{"formula": "Mg on Ga's site near the interface of Al2O3 on GaN(0001)", "case": "3.5 Å into the GaN from interface 1, the Ga face, (0001), of GaN against Al2O3", "xc": "TASK", "remark": "one site in one model; shallow levels aren't counted", "stable charge across the gap of GaN [e]": -1}
{"formula": "(01-12) GaF3 at the fivefold site", "case": "ligand transfer F* + BCl3 → Cl* + BFCl2, which hands Cl to a top Ga atom (originally bonded to 5 F; already with 1 Cl in place of as many F), surface unit cell of 2.01 nm²", "xc": "r2SCAN+rVV10", "remark": "other bonds change too", "zero-point correction to the activation barrier (from an intermediate) [eV]": 0.00, "zero-point correction to the transition-state energy (relative to the separated reactants) [eV]": 0.04}
{"formula": "bixbyite yttrium oxide", "case": "defect pair of Ca substituting for Y and Zr substituting for Y, charge +1, spin 1/2, on the Y site with 6 O at a mean 2.28 Å and the Y site with 6 O at a mean 2.28 Å, about C1 symmetry, nucleus: O with 4 Y at 2.25 to 2.34 Å, 2.85 Å from the atom with the most spin", "xc": "HSE", "net p spin on the atom (in its PAW sphere) [electrons]": 0.053}
{"formula": "4H-silicon carbide", "sg": "P63mc", "case": "defect pair of S substituting for C and F at an interstitial site, 4H, q = 0, Cs symmetry", "xc": "PBEsol at r2SCAN's lattice", "mean distance from F to 3 Si neighbours (for the defect's F) [Å]": 1.933}
{"formula": "α-cristobalite SiO2(101) surface with 4.9 single silanol groups per nm²", "case": "band of the O-H stretch of hydrogen-bonded OH bonded to Si (one mode per cell) at the reacting site after the step O-MoCl3(OH)* + H2O → O-MoCl2(OH)2* + HCl (earlier: MoCl5 binds at O-H and loses Cl as HCl, then H2O replaces the grafted group's Cl with OH, releasing HCl), 1.6 nm² supercell", "xc": "r2SCAN+rVV10", "remark": "such values missed their lab check in r2SCAN+rVV10; the product may have lower forms", "harmonic wavenumber [cm-1]": 3567, "harmonic wavenumber with D in place of H [cm-1]": 2599}
{"formula": "atomic H adlayer on Rh(100)", "case": "1.16 nm² surface supercell", "xc": "optB88-vdW//rev-vdW-DF2", "mean formation energy per adsorbate (16.3 per nm², against H2(g)) [eV]": -0.41, "mean formation energy per adsorbate (21.5 per nm², against H2(g)) [eV]": -0.37, "mean formation energy per adsorbate (23.2 per nm², against H2(g)) [eV]": -0.35}
{"formula": "the third transition state in the aqueous cleavage of the Zr-O bond of Zr(OH)3-OZr(OH)3 (a cluster model of ZrO2) by acetic acid", "case": "3 further explicit waters, etchant at 1 mol/L, a path on which the metal first binds the new group; at this point: Zr-O breaks", "xc": "B3LYP-D4/C-PCM", "Zr-O distance (bond to the leaving group) [Å]": 2.887, "magnitude of the imaginary frequency [cm-1]": 116}
{"formula": "Ru(acac)2(CO)2 adsorbed on Ru/Si-terminated CsCl-type RuSi(110)", "case": "acac: acetylacetonate", "xc": "rev-vdW-DF2", "longest C-O bond length within the adsorbate [Å]": 1.47}
{"formula": "fully H-terminated diamond (111), i.e. one H atop each top-layer C", "case": "ordered monolayer of the alkene C14H28 (C-H* + R-CH=CH2 → C-CH2CH2R*, R = dodecyl)", "xc": "rev-vdW-DF2", "remark": "not checked against measurements; a small difference, which magnifies errors", "reaction energy per added molecule (on going from 3.65 to 4.56 per nm², negative if favourable) [eV]": -1.8, "reaction energy per added molecule (on going from 4.56 to 5.21 per nm², negative if favourable) [eV]": -1.1}
{"formula": "clean C(001)-2×1 (diamond)", "case": "neutral P atom on C's site, surface cell area 1.01 nm²", "xc": "HSE06-D3(BJ)//r2SCAN+rVV10", "remark": "r2SCAN+rVV10 missed its lab check; a carrier lies partly on the slab's underside; includes a rearrangement of the surface; its electronic state is in doubt; the reference's carrier lies at the surface, so it depends on that one's depth", "segregation energy from the ninth atomic layer to the top atomic layer (negative if favourable) [eV]": -6.02, "segregation energy from the ninth atomic layer to the third atomic layer (under a dimer row) (negative if favourable) [eV]": -1.76}
{"formula": "wurtzite ZnO with Cd on 8.33% of the cation sites", "case": "(0001) film at -1% biaxial strain, one quasi-random Zn44Cd4O48 cell, single domain", "xc": "r²SCAN", "remark": "not checked against measurements", "piezoelectric constant e33 [C/m²]": 1.18, "piezoelectric constant e31 [C/m²]": -0.72, "piezoelectric constant e15 [C/m²]": -0.55, "piezoelectric constant e31,f of a clamped film [C/m²]": -1.32}
{"formula": "otherwise clean (110)-oriented InP surface", "case": "reaction AsH2C(CH3)3(g) + Cl* → AsHC(CH3)3* + HCl(g) (exchange with a surface group; the molecule's H atom bonds to the surface group's Cl atom, and the rest of the molecule stays on the surface) at a surface In atom, H* on an P next to the site, 1.47 nm² cell", "xc": "HSE06-D3(BJ)//r2SCAN+rVV10", "remark": "not checked against measurements", "adsorption energy before reaction (negative if bound) [eV]": -1.25, "reaction energy (from the separated reactants to the separated products) [eV]": 0.53}
{"formula": "the reaction NiCp2* → Ni(Cp)* + (Cp)* on Ni/Si-terminated NiSi(111) precovered with 2.6 H per nm²", "case": "1.54 nm² cell", "xc": "rev-vdW-DF2", "remark": "DFT didn't follow the whole path", "Ni-C distance in the transition state (breaking bond) [Å]": 2.09, "magnitude of the transition state's imaginary frequency (rigid slab) [cm-1]": 143, "net Bader charge on the adsorbate in the transition state [e]": -0.76, "zero-point correction to the forward barrier [eV]": -0.09}
{"formula": "the reaction Mo(NH2)Cl5* → MoCl5* + NH2* on Mo/N-terminated β-Mo2N(001)", "xc": "optB88-vdW//rev-vdW-DF2", "remark": "this method puts whole depositions too far uphill", "reaction energy (each species adsorbed separately) [eV]": -2.23}
{"formula": "amorphous In-Zn oxide (In:Zn = 2:1)", "case": "In atom (bonded to 6 O; 3.93 Å from the defect) at an O vacancy holding two H (charge 0; as two H on metals; the missing O was bonded to 2 In and 2 Zn; nearest metals Zn at 2.1 Å, In at 2.3 Å, In at 2.5 Å, In at 3.0 Å and Zn at 3.3 Å)", "xc": "LAK on r2SCAN geometries", "remark": "such values missed their lab check, which had only other elements; a learned potential made the glass; includes a lasting rearrangement of the glass", "quadrupole coupling C_Q of ¹¹⁵In [MHz]": 134}
{"formula": "amorphous phase of InGaZnO4 (270 K/ps quench)", "case": "O atom (bonded to 1 In and 2 Ga; 3.46 Å from the defect) at interstitial H (charge +1; as a hydroxyl; nearest metals Zn at 2.3 Å, Zn at 2.5 Å, Ga at 2.7 Å, Ga at 3.0 Å and In at 3.0 Å)", "xc": "r²SCAN", "remark": "such values missed their lab check; a learned potential made the glass", "quadrupole coupling C_Q of ¹⁷O [MHz]": 4.98, "field-gradient asymmetry η": 0.25}
{"formula": "zinc-blende SiGe", "case": "defect pair of B substituting for Ge and F at an interstitial site, an ordered alloy, charge -1, spin 1/2, about Cs symmetry, nucleus: Ge with 1 F at 2.24 Å and 3 Si at 2.35 to 2.36 Å, with the most spin", "xc": "r2SCAN on HSE06 geometries", "remark": "this charge is never the stable one; probably depends on the cell's size; the isotropic part lacks core polarization", "isotropic ⁷³Ge hyperfine coupling a [MHz]": -61.9, "axial ⁷³Ge hyperfine coupling b (A∥ = a + 2b) [MHz]": -16.1}
{"formula": "amorphous In-Ga oxide (In:Ga = 1:5)", "case": "H atom (neighbours In at 1.68 Å (which has 4 O), Ga at 2.13 Å (3 O); nearest O at 2.42 and 2.48 Å) at an O vacancy holding one H (charge -1; as H on metal; the missing O was bonded to 1 In and 2 Ga; nearest metals Ga at 1.4 Å, Ga at 1.6 Å, In at 2.4 Å, Ga at 2.9 Å and Ga at 3.4 Å)", "xc": "r²SCAN", "remark": "such values missed their lab check, which had only other elements; a learned potential made the glass; metals trap two of the electrons, and in HSE06 such forms are almost never as stable as charge +1", "quadrupole coupling C_Q of ²H [MHz]": 0.074, "field-gradient asymmetry η": 0.18}
{"formula": "GaN(0001) with an Cl to top-Ga ratio of 3:4", "case": "one impact of a neutral 50 eV Ar atom, impinging along the normal 0.1 Å from the top atom (Cl), path 0.13 Å from Cl raised 2.1 Å above the top and 0.40 Å from Ga at the top, 0 K substrate, depth positive below the host's top atom, negative above", "xc": "r2SCAN molecular dynamics", "remark": "one trajectory, not a mean", "distance from the projectile to its nearest atom (at 0.8 fs) [Å]": 3.67, "distance from the projectile to its nearest atom (at 5 fs) [Å]": 3.02, "distance from the projectile to its nearest atom (at 9.2 fs) [Å]": 2.38, "distance from the projectile to its nearest atom (at 13.5 fs) [Å]": 1.76, "distance from the projectile to its nearest atom (at 18.8 fs) [Å]": 1.35, "distance from the projectile to its nearest atom (at 20.1 fs) [Å]": 1.38}
{"formula": "interstitial H in amorphous SnO2", "case": "156-atom sample no. 5", "xc": "r2SCAN + transition-state theory", "remark": "a learned potential made the glass; the activation energy is too high, to judge by measurements on In-Ga-Zn oxides", "log10 of the defect's diffusivity in cm²/s (charge +1, at 100 °C)": -14.9, "log10 of the defect's diffusivity in cm²/s (charge +1, at 200 °C)": -12.2, "log10 of the defect's diffusivity in cm²/s (charge +1, at 300 °C)": -10.4, "log10 of the defect's diffusivity in cm²/s (charge +1, at 400 °C)": -9.2}
{"formula": "fluorite CoSi2 Σ9 (221)[1-10] symmetric tilt grain boundary with B replacing Si", "case": "number of solute atoms per unit GB area = 2.36 nm⁻²", "xc": "r2SCAN + Landauer transport", "remark": "this method missed its lab check on pure metals' clean boundaries; may not be converged", "specific resistance added to the clean boundary's [fΩ m²]": -0.030, "specific resistance [fΩ m²]": 1.95, "mean electron reflection probability [%]": 61.3, "Landauer conductance per area [×10¹⁵ S/m²]": 0.3144}
{"formula": "rutile GeO2", "sg": "P42/mnm", "case": "Pt on Ge's site", "xc": "HSE", "highest stable charge [e]": 1, "lowest stable charge [e]": 0.00}
{"formula": "monoclinic hafnium oxide", "sg": "P21/c", "case": "defect pair of Lu substituting for Hf and Y substituting for Hf, charge -1, spin 1/2, about C1 symmetry, nucleus: O with 2 Hf at 1.99 to 2.11 Å and 1 Y at 2.17 Å, 2.92 Å from the atom with the most spin", "xc": "DD-PBE0 on HSE06 geometries", "remark": "this charge is never the stable one", "isotropic ¹⁷O hyperfine coupling a [MHz]": -5.36, "axial ¹⁷O hyperfine coupling b (A∥ = a + 2b) [MHz]": -4.83, "quadrupole coupling eQVzz/h of ¹⁷O [MHz]": -1.11, "net spin on the atom (in its Voronoi cell) [electrons]": 0.026}
{"formula": "a-InGaZnO (In:Ga:Zn = 1:4:1)", "case": "O atom (bonded to 2 Ga and 1 Zn at 1.80 to 1.98 Å), quenched structure 4, no defects", "xc": "r²SCAN", "remark": "such values missed their lab check; a learned potential made the glass", "quadrupole coupling C_Q of ¹⁷O [MHz]": 2.30, "field-gradient asymmetry η": 0.70}
{"formula": "a-InGaZnO (In:Ga:Zn = 1:1:2)", "case": "Zn atom (bonded to 4 O; 3.72 Å from the defect) at an O vacancy holding one H (charge -1; as H on metal; the missing O was bonded to 2 In and 2 Zn; nearest metals Zn at 1.9 Å, In at 2.1 Å, Zn at 2.7 Å, In at 3.0 Å and Ga at 3.2 Å)", "xc": "HSE06 on r2SCAN geometries", "remark": "such values missed their lab check; a learned potential made the glass; metals trap two of the electrons, and in HSE06 such forms are almost never as stable as charge +1", "quadrupole coupling C_Q of ⁶⁷Zn [MHz]": -21.3}
{"formula": "silicon carbodiimide nitride (Si2CN4)", "sg": "Aea2", "case": "Re substituting for Si, using elemental reference phases for the atomic chemical potentials", "xc": "rev-vdW-DF2 with HSE06 band edges", "remark": "not checked against measurements", "formation energy with Fermi level in mid gap [eV]": 5.97, "most stable charge with Fermi level in mid gap [e]": 0.00}
{"formula": "a-GaZnO (Ga:Zn = 2:1)", "case": "O atom (neighbours Ga at 1.83 Å (which has 3 O), Ga at 1.88 Å (4 O), Zn at 2.17 Å (4 O); 3.16 Å from the defect) at an O vacancy holding one H (charge 0; as H on metal; the missing O was bonded to 2 Ga and 2 Zn; nearest metals Ga at 1.8 Å, Ga at 2.0 Å, Zn at 2.1 Å, Zn at 2.7 Å and Zn at 2.8 Å)", "xc": "LAK on r2SCAN geometries", "remark": "a learned potential made the glass; this form is never the stable one in HSE06", "net s spin on the atom (in its PAW sphere) [electrons]": 0.006, "net p spin on the atom (in its PAW sphere) [electrons]": 0.035}
{"formula": "the reaction Al(CH3CH(CH2)CH3)2(Cp)* → Al(CH3CH(CH2)CH3)(Cp)* + CH3CH(CH2)CH3* on Al/Cu-terminated θ-CuAl2(101)", "xc": "r2SCAN+rVV10//rev-vdW-DF2", "remark": "this method puts whole depositions too far uphill", "reaction energy (each species adsorbed separately) [eV]": -0.30}
{"formula": "a-InGaZnO (In:Ga:Zn = 2:1:3)", "case": "Ga atom (bonded to 5 O at 1.87 to 2.09 Å), quenched structure 6, no defects", "xc": "r²SCAN", "remark": "such values missed their lab check; a learned potential made the glass; the sign means little, as η is near 1", "quadrupole coupling C_Q of ⁷¹Ga [MHz]": -7.9, "field-gradient asymmetry η": 0.93}
{"formula": "amorphous indium magnesium oxide (In:Mg = 5:1 in atomic ratio) with interstitial hydrogen", "case": "sample #6, 145 atoms", "xc": "r2SCAN + transition-state theory", "remark": "a learned potential made the glass; the activation energy is too high, to judge by measurements on In-Ga-Zn oxides", "activation energy of the defect's diffusivity (charge +1, 100 to 400 °C) [eV]": 1.54, "log10 of the diffusivity's Arrhenius prefactor in cm²/s (charge +1, 100 to 400 °C)": -1.5}
{"formula": "TiSi-on-TiSi(210) thermal ALD (Si-terminated surface, b < c < a) with TiBr4 in the first half-cycle and SiH3CH3 in the second", "case": "doses: 10 Pa for 2 s then 100 Pa for 10 s, with 5 s purges", "xc": "a mean-field microkinetic model on RPBE//rev-vdW-DF2 (worse than guessing on published processes)", "remark": "this model missed its lab check; saturation is unsure, as dense layers rebuild the surface; no growth of TiSi, with solid C favoured; that may be false, as this functional puts deposition too far uphill; the amount may depend on the film's assumed reach", "net Si growth per cycle (400 °C) [atoms/nm²]": 0.00, "net Ti growth per cycle (400 °C) [atoms/nm²]": 0.00}
{"formula": "gas-phase reaction MoH2Cp2 + Si(CH3)(OSiH3)3 → MoH2(CH3)Cp + Si(OSiH3)3(cyclo[CHCHCHCHCH])", "case": "second reactant: a molecular model of a methyl; surface modeled: a low-k organosilicate", "xc": "transition-state theory with Eckart tunneling on r2SCAN-D4//ωB97X-D3(BJ)", "remark": "not checked against measurements", "log10 of the rate constant in cm³ molecule⁻¹ s⁻¹ (100 °C, high-pressure limit)": -61.6, "log10 of the rate constant in cm³ molecule⁻¹ s⁻¹ (200 °C, high-pressure limit)": -52.1, "log10 of the rate constant in cm³ molecule⁻¹ s⁻¹ (300 °C, high-pressure limit)": -45.9, "log10 of the rate constant in cm³ molecule⁻¹ s⁻¹ (400 °C, high-pressure limit)": -41.5}